pristine monoclinic HfO2(-111) slab after swapping 1.5 O atoms per nm² for 2 Cl atoms each, 1.31 nm² cell by r2SCAN+rVV10 => ⟨q_Bader⟩, added Cl, CN_Hf = 2 -0.70 e, mean Cl-Hf bond length for added Cl bonded to 2 Hf 2.663 Å
4H-silicon carbide [P6_3mc], substitutional Be on the C site, on the quasi-cubic site of C, net spin 0 μB at charge +2 and 1 μB at charge +1, in a metastable form at charge +1 by DD-r2SCAN (remark: it has rearranged away from the named sites; one charge is never the lowest (negative U)) => configuration-coordinate difference ΔQ between the q = +2 and q = +1 equilibrium geometries 1.64 amu^½ Å, largest single-atom relaxation between charge states +2 and +1 0.18 Å